Simulation summary

According to DFT-r2SCAN, tetragonal MgAg₁₂In₃ (space group P4/mmm) has a partial DOS of Ag 4d states at E_F per eV and Ag atom of 0.044, a partial DOS of In 5s states at E_F per eV and In atom of 0.10 and a partial DOS of In 5p states at E_F per eV and In atom of 0.58.